{"compound": "scheelite-type W2LaNaO8", "space_group": "I-4, no. 82", "method": "r2SCAN", "ab-plane effective electron mass [m₀]": 2.1, "electron effective mass along the c axis [m₀]": 3.2}
{"compound": "CaBaTe4", "space_group": "P4/nbm, no. 125", "method": "r²SCAN+rVV10", "conduction-band effective mass [m₀]": 0.49}